DFT results

[r2SCAN+SOC] IrRuY4 (C2/c): density of states within about 0.4 eV of the Fermi level = 0.749 states/eV per atom
[SG4] Ta8Pt (Fmmm): density of states within about 0.4 eV of the Fermi level = 0.897 states/eV per atom
[rMS-RPBEl] Ba2O6SrW (C2/m) (remark: doubtful: it includes the strain energy of another functional's geometry): formation energy = -2.57 eV/atom
[OFR2] As2OS2 (P1) (remark: doubtful: it includes the strain energy of another functional's geometry): formation energy = -0.46 eV/atom
[DFT (r2SCAN)] AgHf2Ta (Ama2): formation energy = 0.12 eV/atom
[SevenNet-0 (machine-learned potential)] W5CrN6 (P3m1), neutral W vacancy (site 5 of 5), 48-atom cell, from the pure elements: formation energy = 1.41 eV
[r2SCAN+rVV10] HgNO3I (Pnma), neutral Cu interstitial, 48-atom cell (remark: doubtful: the cell isn't fully relaxed): calculated widest gap near the Fermi level = 0.809 eV, calculated gap between filled and empty levels = 0.419 eV
[r2SCAN+rVV10] AuNi2Sn4(11-20) surface (R-3m), 10.5 Å slab: density of states within about 0.2 eV of the Fermi level = 0.469 states/eV per atom
[hybrid DFT (HSE06)] BiAs3Se6 (P21/m), (010) surface, 5.7 Å film: ionization potential = 5.67 eV
[rVV10] AsAuS4 (P-1): bulk modulus = 18 GPa
[DFT (r2SCAN)] AuIn2Pd5 (I4/mmm), neutral indium-on-palladium antisite defect (next to 4 In and 8 Pd), supercell size: 32 atoms (remark: doubtful): density of states within about 0.4 eV of the Fermi level = 0.271 states/eV per atom
[BEEF-vdW] Mo3Ta4(11-20) surface (R3m), 11.3 Å slab: density of states within about 0.2 eV of the Fermi level = 0.858 states/eV per atom